DFT results

a film of hexagonal YCu5(10-10) on cubic BaO(100) was studied in r2SCAN+rVV10 with HSE06 band edges (remark: this method failed a lab check: a barrier's change between two metals on one substrate), where its electron barrier height equals 1.00 eV and its hole barrier height equals 2.23 eV.
Within r2SCAN+rVV10 with HSE06 band edges, a film of orthorhombic Ru5Si3(110) on hexagonal Si3N4(10-10) (remark: this method failed a lab check: a barrier's change between two metals on one substrate) is found to have an electron barrier height of 3.56 eV and a hole barrier height of 2.23 eV.
amorphous Zr0.9Y0.1O1.95 on AlGaAs2 was studied in r2SCAN with hybrid band edges (remark: a learned potential made the glass; this method failed its lab check), where its ΔEc (Zr0.9Y0.1O1.95 relative to AlGaAs2) equals 0.796 eV and its ΔEv (AlGaAs2 relative to Zr0.9Y0.1O1.95) equals 2.954 eV.
Within hybrid DFT (HSE06), As in place of Si at the interface of C54-TiSi2(311) on Si(111) (1.3×10¹⁴ per cm²) (remark: an idealized interface; the same calculation in r2SCAN failed its lab check) is found to have an electron injection barrier at the contact of 0.43 eV and a hole barrier height of 0.72 eV.